Calculated properties

formula; case; functional; remark; stable charge q between the valence and conduction band edges of a-InGa3Zn2O8 [e]
substitutional Sn on an Ga site with added H near the amorphous Al2O3/amorphous InGa3Zn2O8 interface; at a depth of 6.3 Å in amorphous InGa3Zn2O8 from interface 1; HSE06; "one site in one model; shallow levels aren't counted; includes a wider rearrangement of the stack; its depth differs with its charge"; 2
an O vacancy with added 2 H near the interface of amorphous HfO2 on amorphous InGa3Zn2O8; 1.0 Å into the amorphous HfO2 from interface 1; HSE06; "one site in one model; shallow levels aren't counted; the passivant doesn't stay bonded at the defect; includes a wider rearrangement of the stack"; 4